DFT results

DFT-HSE06 run on cubic diindium trioxide, substitutional iridium impurity at the indium site, charge +1, spin 1/2, on the In site with 6 O at a mean 2.18 Å, about Ci symmetry, nucleus: Ir with 6 O at 2.00 to 2.06 Å, part of the defect and with the most spin (remark: transition-metal guests' couplings missed their lab check; much of the isotropic part may be the PAW potential's error; the PAW potential made test molecules' isotropic parts too large; the orbital term is left out, and may be large; the isotropic part lacks core polarization; in a test radical the isotropic part was over 25% off the all-electron value) finished: ¹⁹³Ir isotropic hyperfine coupling constant A_iso = -72.8 MHz